Computed values

formula  space group  system  theory  remark  result
Cr4TiC5  R-3m  -  PET-OMat-S (machine-learned potential)  -  V/N 8.8 Å³ per atom
La4Au3Ag  Pmm2  -  HSEsol+SOC  -  V/N 27.1 Å³ per atom
MgAc2O4  I4/mmm  -  sX-LDA  -  calculated electronic band gap 3.56 eV
Fe2PtMnNi4  P4/mmm  -  DFT (PBEsol)  -  B_0 201 GPa
ZnPb4S5  R-3m  -  MACE-MPA-0 (machine-learned potential)  -  ΔE_f -0.49 eV per atom
Sn3Bi2Se3Te3  C2/m  (010) plane strained biaxially by +3%  r2SCAN meta-GGA  -  V/N 32.9 Å³ per atom
Co2Ga3  P-3m1  -  DFT (PBEsol)  -  ΔE_f -0.30 eV per atom
HfTiMoS6  R3  -  HSE06 hybrid DFT  -  calculated electronic band gap 0.00 eV
BaPd3Ge  Imma  -  DFT (PBEsol)  -  lowest zone-center optical phonon frequency (negative if imaginary) 56.10 1/cm
Sc5In3  I4/mmm  -  MACE-MPA-0 (machine-learned potential)  -  ΔE_f -0.36 eV per atom
LaYScAlO6  R3  -0.8% biaxial strain in the (0001) plane  DFT (PBEsol)  -  calculated lowest direct band-gap energy E_dir 4.686 eV
Rb2MgHgF6  Fm-3m  -  PBEsol+D3  doubtful  harmonic average of the effective mass of holes over crystal directions 3.918 m_e